| crystal | case | functional | result |
|---|---|---|---|
| gas-phase abstraction pathway from SnCl4 + CH3 to SnCl3 + CH3Cl | - | ωB97X-D3(BJ) | length of the reacting Sn–Cl bond in the first reactant 2.28 Å; Sn–Cl Mayer bond order in the first reactant (reacting bond) 1.04; net charge on the Sn atom in reactant 1 by Hirshfeld partitioning 0.56 e |
| first-order saddle point along the gas-phase silylation pathway from SnCl4 + Si2H6 to Sn(SiH3)Cl3 + SiH3Cl | singlet path | ωB97X-D3(BJ) | interatomic distance R(Sn-Cl) of the cleaving bond 2.54 Å; Sn-Cl Mayer bond order (breaking bond) 0.56; breaking Si–Si bond length 2.53 Å; MBO(Si–Si) for the bond being broken 0.57; r(Sn–Si) for the bond being formed 2.72 Å; Mayer bond order of the forming Sn-Si bond 0.50 |